- the reaction MoCl5(g) + 5/2 H2O(g) → Mo(s) + 5/4 O2(g) + 5 HCl(g): rev-vdW-DF2 (remark: this method missed its lab check, putting depositions too far uphill) electronic reaction energy ΔEr 6.73 eV, ΔG_rxn (200 °C, each gas at 1 bar) 4.63 eV, ΔG_rxn (300 °C, each gas at 1 bar) 4.29 eV, ΔG_rxn (400 °C, each gas at 1 bar) 3.95 eV
- reaction Ir(C2H4)2(acac)(g) + 23/2 N2O(g) → Ir(s) + 2 C2H4(g) + 5 CO2(g) + 23/2 N2(g) + 7/2 H2O(g), acac: acetylacetonate: r2SCAN+rVV10//rev-vdW-DF2 (remark: this method missed its lab check, putting depositions too far uphill) electronic reaction energy ΔEr -28.09 eV, ΔG_rxn (200 °C, each gas at 1 bar) -35.57 eV, ΔG_rxn (300 °C, each gas at 1 bar) -36.98 eV, ΔG_rxn (400 °C, each gas at 1 bar) -38.41 eV
- reaction Rh(C2H4)2(acac)(g) + 7 HCOOH(g) → Rh(s) + 16 CO(g) + 29/2 H2(g), acac: acetylacetonate: optB88-vdW//rev-vdW-DF2 (remark: this method missed its lab check, putting depositions too far uphill) electronic reaction energy ΔEr 18.93 eV, ΔG_rxn (200 °C, each gas at 1 bar) 0.46 eV, ΔG_rxn (300 °C, each gas at 1 bar) -2.62 eV, ΔG_rxn (400 °C, each gas at 1 bar) -5.71 eV
- reaction Ru(CH2CHCH2)2(cod)(g) + 6 HCHO(g) → Ru(s) + 7 C2H2(g) + 6 CO(g) + 10 H2(g), cod: 1,5-cyclooctadiene: rev-vdW-DF2 (remark: this method missed its lab check, putting depositions too far uphill) electronic reaction energy ΔEr 19.42 eV, ΔG_rxn (200 °C, each gas at 1 bar) 5.69 eV, ΔG_rxn (300 °C, each gas at 1 bar) 3.35 eV, ΔG_rxn (400 °C, each gas at 1 bar) 0.98 eV
- reaction Co(iPr-dad)2(g) + SiCl4(g) → CoSi(s) + 4 CH3CHCH2(g) + 4 HCN(g) + 4 HCl(g), iPr-dad: 1,4-diisopropyl-1,4-diazabutadiene: rev-vdW-DF2 (remark: this method missed its lab check, putting depositions too far uphill) electronic reaction energy ΔEr 9.91 eV, ΔG_rxn (200 °C, each gas at 1 bar) 1.00 eV, ΔG_rxn (300 °C, each gas at 1 bar) -0.64 eV, ΔG_rxn (400 °C, each gas at 1 bar) -2.27 eV
- reaction of gaseous TiI4 with 2 SiH4(g) to give solid TiSi2, 2 H2(g) and 4 HI(g): RPBE//rev-vdW-DF2 (remark: this method missed its lab check, putting depositions too far uphill) electronic reaction energy ΔEr 2.80 eV, ΔG_rxn (200 °C, each gas at 1 bar) 0.96 eV, ΔG_rxn (300 °C, each gas at 1 bar) 0.62 eV, ΔG_rxn (400 °C, each gas at 1 bar) 0.27 eV
- reaction Ni(CH2CHCH2)Cp(g) + 2 SiH3CH3(g) → NiSi2(s) + 5 C2H2(g) + 6 H2(g): RPBE//rev-vdW-DF2 (remark: this method missed its lab check, putting depositions too far uphill) electronic reaction energy ΔEr 10.45 eV, ΔG_rxn (200 °C, each gas at 1 bar) 4.32 eV, ΔG_rxn (300 °C, each gas at 1 bar) 3.25 eV, ΔG_rxn (400 °C, each gas at 1 bar) 2.17 eV
- reaction MoO2Cl2(g) + 5 SiH2I2(g) → MoSi2(s) + SiCl2(g) + 2 SiO(g) + 5 H2(g) + 5 I2(g): RPBE//rev-vdW-DF2 (remark: this method missed its lab check, putting depositions too far uphill) electronic reaction energy ΔEr 8.47 eV, ΔG_rxn (200 °C, each gas at 1 bar) 4.33 eV, ΔG_rxn (300 °C, each gas at 1 bar) 3.55 eV, ΔG_rxn (400 °C, each gas at 1 bar) 2.76 eV
- reaction 1/2 [ScBr3]2(g) + 3 [AlI3]2(g) + 6 H2(g) → Al3Sc(s) + 3 AlBrI2(g) + 12 HI(g): r2SCAN+rVV10//rev-vdW-DF2 (remark: this method missed its lab check, putting depositions too far uphill) electronic reaction energy ΔEr 15.33 eV, ΔG_rxn (200 °C, each gas at 1 bar) 10.76 eV, ΔG_rxn (300 °C, each gas at 1 bar) 9.92 eV, ΔG_rxn (400 °C, each gas at 1 bar) 9.09 eV